DFT results

SiH3(NEt2) adsorbed on bare cubic TaN(100), distorted, coverage 0.65 per nm², intact by r2SCAN+rVV10 (remark: the thin slab distorts; the surface is metastable, as it has a lower form; at best metastable, as a reacted form is lower in r2SCAN+rVV10) → length of the shortest adsorbate-to-surface N-Ta bond 2.45 Å, length of the shortest adsorbate-to-surface H-Ta bond 1.99 Å, length of the shortest adsorbate-to-surface Si-N bond 1.74 Å, maximum adsorption-induced Si–H bond length change 0.187 Å, maximum adsorption-induced Si–N bond length change 0.095 Å, maximum adsorption-induced C–N bond length change 0.045 Å